Computed values

| Formula | Symmetry | Theory | Remark | Result |
|---|---|---|---|---|
| Fe2SnSi3 | I4mm | AM05 | doubtful: it includes the strain energy of another functional's geometry | mixing enthalpy with respect to P4/mmm FeSi2 and P4/mmm FeSn2 109.9 meV/atom |
| Zr-Ti-Pt compound ZrTiPt | I4mm, tetragonal | PET-OMat-S (machine-learned potential) | - | lowest zone-centre optic mode frequency (negative when imaginary) 116.8 cm^-1 |